DFT results

PBEsol run on SnPb2S2Te [P-3m1, No. 164], at 4 GPa finished: V/N = 25.6 A^3/atom